DFT results

1. ScGaN₂ [R-3m, rhombohedral], at 2.5 GPa: MVS calculated lowest direct band-gap energy E_dir 3.455 eV
2. GeSSe [I212121]: PET-OMAD-S (machine-learned potential) (remark: without LO-TO splitting) highest optical phonon frequency at Γ 373 cm^-1
3. PbVAsO6 [P312]: DFT-PBEsol (remark: doubtful) electron effective mass 0.69 m_0
4. Na₂YScS₄ [P-3m1, trigonal]: DFT-PBEsol bulk modulus 52 GPa
5. BaBO₃ [P1, triclinic], at 3 GPa: DFT-PBEsol calculated band-gap energy 3.41 eV
6. Cs₂SeCl₄Br₂ [I4/mmm, tetragonal]: PET-OMat-S+D3(BJ) (machine-learned potential) modulus of rigidity (Hill average) 7.08 GPa, E_Hill 17.70 GPa, single-crystal elastic constant C11 21.62 GPa, single-crystal elastic constant C12 6.53 GPa, single-crystal elastic constant C13 8.76 GPa, single-crystal elastic constant C33 15.61 GPa
7. Nb₄Ta₄SiGe₃ [Amm2, orthorhombic]: DFT-r2SCAN (remark: doubtful) electronic DOS in a window of about ±0.4 eV centered on the Fermi energy 0.505 states/eV per atom
8. Bi₂Si₂O₇ [C2/m, monoclinic], at 12 GPa: GW (G0W0 from r2SCAN) calculated lowest direct band-gap energy E_dir 4.455 eV